DFT results

CaAgBi (space group P63mc), at 2 GPa by HSE -> calculated smallest direct gap 0.266 eV
Zr₃GeO₈ (space group I-42m) by N12 -> calculated smallest direct gap 4.359 eV
Ti₂Cl₃Br₃ (space group Amm2) by HSE06+D3(BJ) -> calculated smallest direct gap 1.576 eV
Al₅As₄Sb (space group Imm2), +3.6% (001) biaxial strain by vdW-DF-cx -> calculated smallest direct gap 1.056 eV
zirconium tin selenide ZrSn₃Se₈ (space group P-3m1), shear strain of +2.25% between the [11-20] and [0001] directions by PBEsol0 -> calculated smallest direct gap 1.599 eV
rubidium tantalum telluride Rb₃TaTe₄ (space group I-43m), +2.4% (001) biaxial strain by DD-PBE0 -> calculated smallest direct gap 2.592 eV
Mg₃BN₃ (magnesium boronitride) (space group P4/mmm) by HSE12s -> calculated smallest direct gap 1.626 eV
CaHOBr (space group P63mc) by MGGAC -> calculated smallest direct gap 5.945 eV
strontium yttrium oxide Sr₃Y₄O₉ (space group R3) by HSE -> calculated smallest direct gap 5.226 eV
hafnium tin sulfide Hf₂Sn₃S₁₀ (space group C2/m), lattice fixed to that of Hf₂Sn₃Se₁₀ by rev-vdW-DF2 -> calculated smallest direct gap 0.281 eV
ZnSiSbP (space group I2₁2₁2₁), lattice fixed to that of ZnSiSbAs by GGA-PBEsol -> calculated smallest direct gap 0.316 eV
In2PbS5 (space group P1), on the lattice of In2SnS5 by HSE -> calculated smallest direct gap 1.857 eV, hole mass (harmonic mean over directions) 0.761 m_e
barium lutetium oxide Ba₂Lu₂O₅ (space group Ima2), +1.5% (100) biaxial strain by TPSSh -> calculated smallest direct gap 3.516 eV
C₃H₂₀N₄Se₁₀ (space group Fmm2), lattice fixed to that of C₃H₂₀N₄S₁₀ by r2SCAN+D3(BJ) -> calculated smallest direct gap 1.338 eV
PdP2 (space group Pa-3) by GGA-PBEsol -> calculated smallest direct gap 0.780 eV
tetragonal CHN (space group I4mm), P = 1.5 GPa by r²SCAN -> calculated smallest direct gap 7.071 eV
yttrium silver selenide YAgSe₂ (space group C2/m), biaxially strained by +3% in the (100) plane, cell otherwise fixed by GGA-PBEsol -> calculated smallest direct gap 1.653 eV
MgScNO (space group Pbcm), P = 1.5 GPa by r²SCAN -> calculated smallest direct gap 1.948 eV
AgCdHgBSe₄ (space group I-4), +3% uniaxial deformation along [100] by HSE -> calculated smallest direct gap 0.820 eV, energy relative to the unstrained cell 2.856 meV/atom, uniaxial stress, positive in tension 1.325 GPa
AlB₃P₃As (space group Cm) by r²SCAN -> calculated smallest direct gap 1.131 eV
Si4H8N2S2 (space group C2/c), -1% biaxial strain in the (100) plane by HSE -> calculated smallest direct gap 4.850 eV
AgC₄N₃ (silver(I) tricyanomethanide) (space group Ima2), biaxially strained by +1.6% in the (010) plane, cell otherwise fixed by GLLB-SC -> calculated smallest direct gap 5.446 eV
PbCdSeTe (space group P2/m) by r2SCANh -> calculated smallest direct gap 0.674 eV
AgInTeS (space group I2₁2₁2₁) by GGA-PBEsol (remark: doubtful: the gap is so narrow that the bands may be crossed or inverted) -> calculated smallest direct gap 0.142 eV
cesium mercury selenide Cs₂Hg₂Se₃ (space group C2/m) by GW (G0W0@r2SCAN) -> calculated smallest direct gap 1.278 eV
CuZnHgBSe₄ (space group I-4), +1% uniaxial deformation along [100] by PBEsol+D3(BJ) -> calculated smallest direct gap 0.253 eV
copper cadmium gallium sulfide CuCd₂GaS₄ (space group Pmn2₁), lattice fixed to that of CuCd₂GaSe₄ by GW (G0W0@r2SCAN) -> calculated smallest direct gap 0.947 eV, median energy of the optical transitions 5.518 eV
Cd₃Ga₃Si₂SbO₁₄ (space group P321) by evGW@r2SCAN -> calculated smallest direct gap 4.991 eV, median energy of the optical transitions 12.91 eV
cubic double perovskite ScPb₂TaO₆, P = 12 GPa by HSE -> calculated smallest direct gap 3.655 eV, hole mass (harmonic mean over directions) 0.427 m_e
Rb₂Cu₂STe (space group Amm2), -1.5% uniaxial deformation along [010] by GGA-PBEsol -> calculated smallest direct gap 1.321 eV
SrS₃ (strontium trisulfide) (space group Aea2), biaxially strained by +2.4% in the (001) plane, cell otherwise fixed by LDA -> calculated smallest direct gap 0.955 eV
C15H10Se2 (space group P-1) by DD-r2SCANH -> calculated smallest direct gap 2.616 eV